[HSE] Ag2S3 [Immm] (remark: doubtful: it includes the strain energy of another functional's geometry): enthalpy of formation = 0.38 eV atom⁻¹
[HSE] Ag3Pt5 [Amm2] (remark: doubtful: it includes the strain energy of another functional's geometry): enthalpy of formation = -0.04 eV atom⁻¹
[r2SCAN+rVV10] Pt5SSe8Te [P3m1]: electronic DOS in a window of about ±0.4 eV centered on the Fermi energy = 0.246 states/eV per atom
[HSE] InSe [I4/mmm], +0.5% isotropic strain within the (001) plane (remark: doubtful): calculated smallest valence-to-conduction band gap at the same k-point = 1.571 eV; vs observed: unstrained InSe (layered): smallest direct gap 1.42 eV (optical)
[HSE] LaInO3 [Pm-3m]: mass density = 7.111 g/cm^3, mean nearest-neighbour distance = 2.236 Å, length of lattice vector a = 4.130 Å, average nearest-neighbor distance at the 6-coordinate In site = 2.065 Å
[HSE] Co3Mo [P-6m2] (remark: doubtful: it relaxed to a cell whose proportions differ from the given one's by over 8%): net magnetization = 1.46 μB/atom
[EV93] AgO3Se [P21/m], in the unit cell of AgTeO3: electron effective mass m* = 2.86 m₀
[HISS+SOC] ordered ZnGeSb1.5P0.5 [C2]: calculated smallest valence-to-conduction band gap at the same k-point = 0.952 eV
[r2SCAN+D3(BJ)] S6Te2W3Zr [Imm2], ε_[001] = +1%, uniaxial: electronic DOS in a window of about ±0.4 eV centered on the Fermi energy = 0.366 states/eV per atom, strain energy = 1.055 meV atom⁻¹, uniaxial stress σ (positive in tension) = 1.659 GPa
[PET-OMat-S (machine-learned potential)] CrGe2 [P6222] (remark: without LO-TO splitting): top zone-centre optical mode = 256 1/cm
[GGA-PBEsol] B7NP6 [I-4m2], +1.5% isotropic strain within the (001) plane: average volume per atom = 10.9 Å³/atom
[DFT-LDA] ZrTiZnGa [I-4m2], -1.2% biaxial strain in the (001) plane: electronic DOS in a window of about ±0.2 eV centered on the Fermi energy = 0.738 states/eV per atom, average Fermi velocity = 3.636 10⁵ m/s, strain energy = 1.926 meV atom⁻¹, half-trace of the in-plane stress tensor (compression negative) = -1.760 GPa